Simulation summary

A Se substitutional on P (site 2 of 3) in La2Pd3AuP4 (C222, orthorhombic) (sublattice concentration 1/12) was studied in HSE, where its DOS near EF (about ±0.4 eV) equals 0.296 states/eV per atom.

Hf5TaC6 (C2/m) was studied in GGA-PBEsol, where its DOS near EF (about ±0.4 eV) equals 0.176 states/eV per atom, its Voigt–Reuss–Hill shear modulus equals 205.8 GPa, its isotropic Young's modulus in the Voigt–Reuss–Hill (VRH) scheme equals 490.6 GPa, its isotropic Poisson ratio (VRH) equals 0.192, its longitudinal sound velocity vl (polycrystalline) equals 6.385 km/s and its aggregate shear-wave velocity VS equals 3.942 km/s.

UMn4P2(100) surface (P4_2/mnm, tetragonal) (10.4 Å slab) was studied in GGA-PBEsol (remark: doubtful), where its calculated bandgap equals 0.00 eV.

Within HSE, ZrGa2Al3(001) surface (C2/c, monoclinic) (7.8 Å slab) is found to have a DOS near EF (about ±0.2 eV) of 0.261 states/eV per atom.

Within PET-OMat-S (machine-learned potential), Mn4Pt4Ni5 (I4/m, tetragonal) (remark: not the ground state) is found to have a cell volume per atom of 13.2 Å³ per atom.

N substituting for O (site 3 of 5) in Lu2TiSiO7 (Cm) (1 in 21) was studied in SevenNet-l3i5+D3(BJ) (machine-learned potential), where its substitution energy equals 5.13 eV.

CuGe2P3(010) surface (Cc, monoclinic) (17.0 Å slab) was studied in GAM (remark: doubtful: it includes the strain energy of another functional's geometry), where its surface energy equals 0.68 J m-2.

Within r²SCAN+D3(BJ)-ATM, Zr3Te (P4/mmm, tetragonal) is found to have a cell volume per atom of 22.2 Å³ per atom.

Within MACE-MPA-0+D3(BJ) (machine-learned potential), Y4ScAlO9 (P2_1/c, monoclinic) is found to have a B0 of 114 GPa.

Within HSE, ordered In0.2Ga0.8P(11-20) surface (R3m, rhombohedral) (3.9 Å slab) is found to have a calculated bandgap of 2.60 eV.

Within HSE, a Ga substitutional on Zn in Ra2ZnTeO6 (Fm-3m, cubic) (sublattice concentration 1/4) is found to have a calculated largest energy gap near the Fermi level of 1.497 eV and a calculated HOMO-LUMO energy gap ΔEHL of 0.000 eV.

Within GGA-PBEsol, ZnIn2Se2S2 (Cmm2, orthorhombic) is found to have a hole effective mass mh* harmonically averaged over directions of 0.304 m₀, a Voigt–Reuss–Hill shear modulus of 21.54 GPa, an isotropic Young's modulus in the Voigt–Reuss–Hill (VRH) scheme of 55.03 GPa, a Γ-point frequency of the computational cell's topmost phonon branch of 309.4 cm⁻¹, an excess enthalpy over a mechanical mixture of P-42m ZnIn2Se4 and P-42m ZnIn2S4 of 2.562 meV/atom and an isotropic Poisson ratio (VRH) of 0.277.

Cu4MnTeSe3 (Cm, monoclinic) was studied in HSE, where its calculated bandgap equals 0.00 eV.

Within HSEsol, Lu2Pt(010) surface (Pnma, orthorhombic) (6.9 Å slab) (remark: doubtful: it includes the strain energy of another functional's geometry) is found to have a surface energy of 1.37 J m-2.

Ga substituting for Si (next to 4 C) in Sn2Si3C2Ge3 (I-4m2) (1 in 15) was studied in r²SCAN+SOC, where its DOS near EF (about ±0.4 eV) equals 0.088 states/eV per atom.

Within HSE, a neutral Sr vacancy (3-fold site) in Sr8PtBi5 (I-4) (28-atom cell) is found to have a DOS near EF (about ±0.4 eV) of 0.147 states/eV per atom.